DFT results

| Crystal | Space group | Case | Functional | Remark | Result |
|---|---|---|---|---|---|
| MgKRbH₄ | I4mm | neutral interstitial potassium, 63-atom host supercell, chemical potentials taken from the elemental phases | GGA-PBEsol | - | formation energy 2.7 eV |
| KH₈N₃ | C222₁ | - | DD-r²SCANH | - | calculated widest gap near the Fermi level 6.030 eV; calculated gap between filled and empty levels 6.030 eV |
| BaIrGe | P4/nmm | Si substituting for Ge, 1 in 16 | r²SCAN+SOC | - | density of states within about 0.4 eV of the Fermi level 0.545 states/eV per atom |
| In3GaP2As2 | P-4m2 | Pb substituting for In (site 3 of 3), 1 in 12 | GGA-PBEsol | doubtful | net spin moment of the cell 0.203 μB; largest spin moment on one atom 0.024 μB |